Simulation summary

| compound | case | method | remark | result |
|---|---|---|---|---|
| H-passivated Si(111) surface with one H bonded to each top-layer Si | band of the torsion of CH3 bonded to C (mixed with the Hf-N stretch of N bonded to two C and Hf; torsion of CH3 bonded to N; one mode per cell) at the reacting site after the step Si-H* + Hf(NEtMe)4 → Si-Hf(NEtMe)3* + HNEtMe, 1.2 nm² cell | r2SCAN+rVV10 | not checked against measurements; this method's intensities are noisy on Si and Ge, and weak ones by twofold or more; the product may have lower forms | infrared intensity per cell for polarization perpendicular to the surface 0.2 km/mol |
| amorphous SiO$_{2}$ with 4.1 OH/nm² | band of the twist of CH2 bonded to C and Si (mixed with the rock of CH3 bonded to C; the lower in wavenumber of 2 such; one mode per cell) at the reacting site after the step O-H* + Si(nPr)(OMe)3 → O-Si(nPr)(OMe)2* + MeOH, 1.5 nm² cell | DFT-PBEsol | not checked against measurements; one small patch, and a learned potential made the glass; the product may have lower forms; rough, from few k-points | IR intensity per cell summed over both in-plane directions 6.9 km/mol |